Computed values

| Formula | Symmetry | System | Theory | Computed energy gap [eV] | lab value |
|---|---|---|---|---|---|
| FeB-type zirconium monogermanide | - | - | HSE06 | 0.00 | band gap 0 eV (metallic, no gap) |
| V2CoNiSi2 | No. 187 | 1 + 1 superlattice | HSE06 | 0.00 | - |
| TaNb | No. 166 | - | HSE06 | 0.00 | - |
| TaTi | No. 51 | 2 + 2 superlattice | r²SCAN-L | 0.00 | - |
| InGaBiAs | Pmm2 | 1 + 1 superlattice | PBEsol | 0.00 | - |
| palladium ditelluride | No. 164 | - | LDA | 0.00 | band gap 0 eV (C6, a metal, no gap) |
| SrCaGe2O6 | No. 123 | 1 + 1 superlattice | HLE17 | 0.86 | - |
| ThSnS3 | No. 11 | - | TPSS | 0.96 | - |
| Al2SeSBrCl | Pm | 2 + 2 superlattice | evGW0@r²SCAN | 4.61 | - |
| GeSSe | C2/m | - | SCAN+rVV10 | 1.55 | - |
| CoPdPt6Ge4 | No. 6 | - | HSE06 | 0.00 | - |
| Cu6TiIn | P21/m | 2 + 2 superlattice | PBEsol | 0.00 | - |
| Rh6CoNi | No. 123 | 1 + 1 superlattice | TM | 0.00 | - |
| CsAlBiH | No. 156 | - | HSE06 | 1.13 | - |
| Ga2BiSb | No. 115 | 1 + 1 superlattice | PBEsol | 0.00 | - |
| ZrSnO4 | P-4m2 | 1 + 1 superlattice | PBEsol+SOC | 1.98 | - |